Computed values

## reaction of Nb(CH3O)F4 with CH3OH to form Nb(CH3O)2F3 and HF in the gas phase
ωB97M-V//ωB97X-D3(BJ) results
remark: this method missed its lab check on activation energies; the saddle lies below the separated products
activation enthalpy ΔH‡ at 298 K for the singlet pathway from isolated reactants: -4.9 kJ/mol

## the gas-phase abstraction Pt(acac)2 + CH3 → Pt(CH3C(O)CHC(CH2)O)(acac) + CH4, acac: acetylacetonate
PBE0-D3(BJ)//ωB97X-D3(BJ) results
remark: the same calculation in ωB97M-V missed its lab check on activation energies
doublet TS enthalpy relative to isolated reactants (T = 298 K): 22.9 kJ/mol

## reaction of WH2Br3 with H2 to form WH3Br2 and HBr in the gas phase
PW6B95-D3(BJ)//ωB97X-D3(BJ) results
remark: the same calculation in ωB97M-V missed its lab check on activation energies; the saddle lies below the separated products; strong spin-orbit coupling is left out
doublet TS enthalpy relative to isolated reactants (T = 298 K): 104.9 kJ/mol

## gas-phase abstraction MoHCp(CO)3 + CH3 → MoCp(CO)3 + CH4
PBE0-D3(BJ)//ωB97X-D3(BJ) results
remark: the same calculation in ωB97M-V missed its lab check on activation energies
doublet TS enthalpy relative to isolated reactants (T = 298 K): -6.6 kJ/mol

## ligand-exchange pathway from SiH2I2 + SiH(CH3)3 to SiH3I + SiI(CH3)3 in the gas phase
PW6B95-D3(BJ)//ωB97X-D3(BJ) results
remark: not checked against measurements; part of the path wasn't followed, so the barrier may be higher
activation enthalpy ΔH‡ at 298 K for the singlet pathway from isolated reactants: 124.3 kJ/mol

## ligand-exchange pathway from In(CH3)3 + GeH4 to InH(CH3)2 + GeH3CH3 in the gas phase
CCSD(T)//ωB97X-D3(BJ) results
remark: not checked against measurements; its basis overbinds saddles with such heavy atoms, so the barrier is probably too low
activation enthalpy ΔH‡ at 298 K for the singlet pathway from isolated reactants: 135.7 kJ/mol

## ligand-exchange pathway from GeH3Cl + BH3 to GeH4 + BH2Cl in the gas phase
PBE0-D3(BJ)//ωB97X-D3(BJ) results
remark: not checked against measurements
activation enthalpy ΔH‡ at 298 K for the singlet pathway from isolated reactants: 22.3 kJ/mol

## gas-phase reaction of Al(N(CH3)2)3 with NH2 to form Al(CH3NCH2)(N(CH3)2)2 and NH3
r²SCAN-D4//ωB97X-D3(BJ) results
remark: the same calculation in ωB97M-V missed its lab check on activation energies; the saddle lies below the separated products
doublet TS enthalpy relative to isolated reactants (T = 298 K): -130.4 kJ/mol

## gas-phase Ti(CH3CH(CH3)O)4 + HI → Ti(CH3CH(CH3)O)3I + CH3CH(CH3)OH
ωB97M-V//ωB97X-D3(BJ) results
remark: this method missed its lab check on activation energies; the saddle lies below the separated products
activation enthalpy ΔH‡ at 298 K for the singlet pathway from isolated reactants: -27.0 kJ/mol

## reaction of MoO(CH3O)Cl3 with CH3OH to form MoO(CH3O)2Cl2 and HCl in the gas phase
ωB97M-V//ωB97X-D3(BJ) results
remark: this method missed its lab check on activation energies
activation enthalpy ΔH‡ at 298 K for the singlet pathway from isolated reactants: -4.3 kJ/mol

## gas-phase reaction Mo(N(CH3)2)4 + Si(OH)(NH2)3 → Mo(OSi(NH2)3)(N(CH3)2)3 + HN(CH3)2, second reactant: a molecular model of a silanol on nitride; surface modeled: silicon nitride
PW6B95-D3(BJ)//ωB97X-D3(BJ) results
remark: not checked against measurements
activation enthalpy ΔH‡ at 298 K for the singlet pathway from isolated reactants: -9.6 kJ/mol

## gas-phase proton-transfer ligand exchange between CrO2Cl2 and (CH3)3CNH2 forming CrO2((CH3)3CNH)Cl + HCl
r²SCAN-D4//ωB97X-D3(BJ) results
remark: the same calculation in ωB97M-V missed its lab check on activation energies
activation enthalpy ΔH‡ at 298 K for the singlet pathway from isolated reactants: 24.8 kJ/mol

## reaction of GeH4 with H2O2 to form GeH3OOH and H2 in the gas phase
PBE0-D3(BJ)//ωB97X-D3(BJ) results
remark: the same calculation in ωB97M-V missed its lab check on activation energies
activation enthalpy ΔH‡ at 298 K for the singlet pathway from isolated reactants: 164.5 kJ/mol

## gas-phase silylation reaction TaI5 + SiHCl3 → Ta(SiCl3)I4 + HI
r²SCAN-D4//ωB97X-D3(BJ) results
remark: not checked against measurements
activation enthalpy ΔH‡ at 298 K for the singlet pathway from isolated reactants: 113.3 kJ/mol

## vapor-phase conversion of Ti(CH3)Cl3 to Ti(N(CH3)2)(CH3)Cl2 by ligand exchange with SiH3N(CH3)2 (byproduct SiH3Cl)
PW6B95-D3(BJ)//ωB97X-D3(BJ) results
remark: not checked against measurements
activation enthalpy ΔH‡ at 298 K for the singlet pathway from isolated reactants: 26.5 kJ/mol

## reaction of B(CH3)(NH2)2 with NH3 to form B(NH2)3 and CH4 in the gas phase
CCSD(T)//ωB97X-D3(BJ) results
remark: the same calculation in ωB97M-V missed its lab check on activation energies
activation enthalpy ΔH‡ at 298 K for the singlet pathway from isolated reactants: 210.1 kJ/mol

## gas-phase silylation reaction RuOF4 + SiH2Cl2 → RuO(SiHCl2)F3 + HF
PW6B95-D3(BJ)//ωB97X-D3(BJ) results
remark: not checked against measurements
activation enthalpy ΔH‡ at 298 K for the singlet pathway from isolated reactants: 124.1 kJ/mol

## the gas-phase abstraction Co(EtCp)2 + H → Co(cyclo[C(CHCH3)CHCHCHCH])(EtCp) + H2
ωB97M-V//ωB97X-D3(BJ) results
remark: this method missed its lab check on activation energies
enthalpy barrier at 298 K with respect to the free reactants on the triplet potential energy surface: 14.9 kJ/mol

## the gas-phase protolysis Ru(C2H5)Cp(CO)2 + PH3 → Ru(PH2)Cp(CO)2 + C2H6
r²SCAN-D4//ωB97X-D3(BJ) results
remark: the same calculation in ωB97M-V missed its lab check on activation energies; part of the path wasn't followed, so the barrier may be higher
activation enthalpy ΔH‡ at 298 K for the singlet pathway from isolated reactants: 166.9 kJ/mol

## gas-phase protolysis of SiH(CH3)2(N(CH3)2) with H2 to SiH2(CH3)(N(CH3)2) + CH4
PBE0-D3(BJ)//ωB97X-D3(BJ) results
remark: the same calculation in ωB97M-V missed its lab check on activation energies
activation enthalpy ΔH‡ at 298 K for the singlet pathway from isolated reactants: 249.9 kJ/mol

## gas-phase addition Mo((CH3)3CN)2Cl2 + NH3 → Mo((CH3)3CNH)((CH3)3CN)(NH2)Cl2
PBE0-D3(BJ)//ωB97X-D3(BJ) results
remark: not checked against measurements
activation enthalpy ΔH‡ at 298 K for the singlet pathway from isolated reactants: 73.0 kJ/mol

## reaction of AlH(C2H5)2 with H2 to form AlH2(C2H5) and C2H6 in the gas phase
PBE0-D3(BJ)//ωB97X-D3(BJ) results
remark: the same calculation in ωB97M-V missed its lab check on activation energies
activation enthalpy ΔH‡ at 298 K for the singlet pathway from isolated reactants: 84.3 kJ/mol

## ligand-exchange pathway from SiH3I + AlH3 to SiH4 + AlH2I in the gas phase
PBE0-D3(BJ)//ωB97X-D3(BJ) results
remark: not checked against measurements
activation enthalpy ΔH‡ at 298 K for the singlet pathway from isolated reactants: -8.4 kJ/mol

## reaction of Hf(CH3O)2(NH2)2 with NH3 to form Hf(CH3O)(NH2)3 and CH3OH in the gas phase
PBE0-D3(BJ)//ωB97X-D3(BJ) results
remark: the same calculation in ωB97M-V missed its lab check on activation energies; the saddle lies below the separated products
activation enthalpy ΔH‡ at 298 K for the singlet pathway from isolated reactants: 15.5 kJ/mol

## ligand-exchange pathway from Rh(C2H5)2Cl + Zn(C2H5)2 to Rh(C2H5)3 + Zn(C2H5)Cl in the gas phase
ωB97M-V//ωB97X-D3(BJ) results
remark: not checked against measurements; the saddle lies below the separated products
activation enthalpy ΔH‡ at 298 K for the singlet pathway from isolated reactants: -64.9 kJ/mol

## reaction of WBr5 with CH3OH to form W(CH3O)Br4 and HBr in the gas phase
PW6B95-D3(BJ)//ωB97X-D3(BJ) results
remark: the same calculation in ωB97M-V missed its lab check on activation energies; strong spin-orbit coupling is left out
doublet TS enthalpy relative to isolated reactants (T = 298 K): -1.2 kJ/mol

## reaction of SiCl4 with CH3SH to form SiCl3SCH3 and HCl in the gas phase
PW6B95-D3(BJ)//ωB97X-D3(BJ) results
remark: the same calculation in ωB97M-V missed its lab check on activation energies
activation enthalpy ΔH‡ at 298 K for the singlet pathway from isolated reactants: 120.5 kJ/mol

## gas-phase reaction Hf(CH3)2Cp2 + SiH3OSiOSiH3 → Hf(Si(CH3)(OSiH3)2)(CH3)Cp2, second reactant: a molecular model of a twofold Si, which is a silylene; surface modeled: silica
PW6B95-D3(BJ)//ωB97X-D3(BJ) results
remark: not checked against measurements
activation enthalpy ΔH‡ at 298 K for the singlet pathway from isolated reactants: -29.2 kJ/mol

## the gas-phase oxidative addition Ru(cod)(CO)2 + CH3OH → RuH(CH3O)(cod)(CO)2, cod: 1,5-cyclooctadiene
PW6B95-D3(BJ)//ωB97X-D3(BJ) results
remark: the same calculation in ωB97M-V missed its lab check on activation energies
activation enthalpy ΔH‡ at 298 K for the singlet pathway from isolated reactants: 76.7 kJ/mol

## reaction of WOF4 with CH3CH2OH to form WO(CH3CH2O)F3 and HF in the gas phase
ωB97M-V//ωB97X-D3(BJ) results
remark: this method missed its lab check on activation energies; the saddle lies below the separated products
activation enthalpy ΔH‡ at 298 K for the singlet pathway from isolated reactants: -7.5 kJ/mol

## the gas-phase ligand exchange RhCl3 + SiH2I2 → RhCl2I + SiH2ClI
ωB97M-V//ωB97X-D3(BJ) results
remark: not checked against measurements; a ground state's spin is unsure
activation enthalpy ΔH‡ at 298 K for the singlet pathway from isolated reactants: -54.0 kJ/mol

## ligand-exchange pathway from SiHF3 + BH3 to SiH2F2 + BH2F in the gas phase
CCSD(T)//ωB97X-D3(BJ) results
remark: not checked against measurements
activation enthalpy ΔH‡ at 298 K for the singlet pathway from isolated reactants: 67.7 kJ/mol